Computed values

We ran MACE-MPA-0 (machine-learned potential) on Zn3PdNi2Rh3Al3 in Imm2, No. 44 (remark: doubtful: the cell is unstable against strain in DFT) and found that its bulk elastic modulus is 168 GPa.
We ran PBEsol on calcium scandate in Fd-3m, No. 227 and found that its bulk elastic modulus is 144 GPa.